Simulation summary

formula; symmetry; functional; D_calc [g/cc]; formation energy with respect to competing phases [meV per atom]; cohesive energy [eV per atom]
NaCa14Ru(O2)16; C2/m; DFT (r2SCAN); 3.31; 130; 4.58